First-principles data

- CdAlBiTe (space group R3m): HSE06 + spin-orbit coupling electron effective mass along the lightest direction 0.017 m_0, maximum electron effective mass m*_e,max over all directions 0.052 m_0, electron effective mass m_n* (density of states) 0.019 m_0, effective density of states for electrons at T = 300 K 6.6e+16 per cm³, m_h 0.082 m_0, smallest principal hole effective mass 0.057 m_0
- 87R-SiC: HSE06 + spin-orbit coupling electron effective mass along the lightest direction 0.35 m_0, maximum electron effective mass m*_e,max over all directions 5.8 m_0, electron effective mass m_n* (density of states) 1.2 m_0, effective density of states for electrons at T = 300 K 3.3e+19 per cm³, m_h 1.6 m_0, smallest principal hole effective mass 1.3 m_0; vs measured: SiC (6H, P63mc): electron mass 0.61 m_e, hole mass 1 m_e
- CaNb3O8 (space group Cm): HSE electron effective mass along the lightest direction 0.50 m_0, maximum electron effective mass m*_e,max over all directions 37 m_0, electron effective mass m_n* (density of states) 2.5 m_0, effective density of states for electrons at T = 300 K 9.7e+19 per cm³, m_h 2.7 m_0, smallest principal hole effective mass 0.98 m_0
- Mn2CuO4 (space group No. 141): HSE electron effective mass along the lightest direction 0.91 m_0, maximum electron effective mass m*_e,max over all directions 3.5 m_0, electron effective mass m_n* (density of states) 2.1 m_0, effective density of states for electrons at T = 300 K 7.5e+19 per cm³, m_h 0.93 m_0, smallest principal hole effective mass 0.45 m_0